* Cd4SSe2Te (Cm), -3% uniaxial strain along [010], other dimensions held: PBE mean electron mass 0.06 m_e
* C (carbon) (Fd-3m), -1.5% biaxial strain parallel to (001): r2SCAN mean electron mass 0.38 m_e; vs experiment: unstrained C (diamond, Fd-3m): electron mass 0.386 m_e (single crystal, conductivity, time-resolved cyclotron resonance)
* O6Pb2ScV (Amm2), keeping the Pb2ScNbO6 lattice: LDA+U (remark: doubtful) mean electron mass 1.49 m_e
* 4H-SiC (P63mc), +1.6% biaxial strain in the (11-20) plane: TPSS mean electron mass 0.35 m_e; vs experiment: unstrained SiC (4H, P63mc): electron mass 0.36 m_e (300 K)
* As4Li7Nb (C2/c): rSCAN mean electron mass 0.92 m_e
* CdMn3Se4 (P3m1): PBE (remark: doubtful: the gap is so narrow that the bands may be inverted) mean electron mass 0.05 m_e
* Pb2SSe2Zn (Cm): PBEsol mean electron mass 0.31 m_e
* Sc3InAlN5 (R3m), +2% biaxial strain in the (0001) plane: r2SCAN mean electron mass 0.45 m_e
* Ba2O6SeTe (Pm): PBEsol mean electron mass 1.38 m_e
* Sb2SnTe4, freestanding sheet, +0.75% equibiaxial in-plane strain: r2SCAN mean electron mass 0.11 m_e
* MgCdZn2O4 (P1), P1 order with 73% unlike pairs: PBE+D3(BJ) mean electron mass 0.18 m_e
* GeN4Si2 (Cc), -3% axial strain along [001] at fixed cross-section: GFN1-xTB (tight binding) mean electron mass 0.75 m_e